Calculations on the v_{Si}–Se_{Si} center in c-Si (charge +1, spin 1/2, about Cs symmetry, nucleus: Si with 4 Si at 2.35 to 2.36 Å, 5.92 Å from the atom with the most spin, mean of 2 alike) with DD-PBE0 on HSE06 geometries (remark: the isotropic part lacks core polarization) yield an isotropic ²⁹Si hyperfine coupling a of -11.1 MHz and an axial ²⁹Si hyperfine coupling b (A∥ = a + 2b) of -2.05 MHz.